DFT results

With PBE, we obtain for Al3Sc with 5% W substituted for Sc an antiphase boundary energy on the slip plane of 367 mJ/m², an APB energy on the cross-slip plane of 233 mJ/m² and a lattice parameter change on solute addition of -1.01 %.

Calculations on Cu3Au with 1.5% Be substituted for Au with PBE yield an antiphase boundary energy on the slip plane of 94 mJ/m², an APB energy on the cross-slip plane of -10 mJ/m² and a lattice parameter change on solute addition of -0.279 %.

Calculations on Al3Sc with 2% Nb substituted for Sc with PBE yield an antiphase boundary energy on the slip plane of 484 mJ/m², an APB energy on the cross-slip plane of 299 mJ/m², a lattice parameter change on solute addition of -0.270 % and a site-exchange energy of 2.81 eV.

Calculations on RuAl with 6% Au for Ru with PBE yield an antiphase boundary energy on the slip plane of 930 mJ/m², an APB energy on the cross-slip plane of 1162 mJ/m² and a lattice parameter change on solute addition of 0.495 %.

With PBE, we obtain for CuZn with 3.2% Be for Zn an antiphase boundary energy on the slip plane of 114 mJ/m², an APB energy on the cross-slip plane of 92 mJ/m², a lattice parameter change on solute addition of -0.459 % and a site-exchange energy of 0.48 eV.

Calculations on RuAl with 6% Sn substituted for Al with PBE yield an antiphase boundary energy on the slip plane of 770 mJ/m², an APB energy on the cross-slip plane of 1014 mJ/m² and a lattice parameter change on solute addition of 1.03 %.

Calculations on Ni3Ge with 5% V substituted for Ge with PBE yield an antiphase boundary energy on the slip plane of 466 mJ/m², an APB energy on the cross-slip plane of 434 mJ/m² and a lattice parameter change on solute addition of -0.133 %.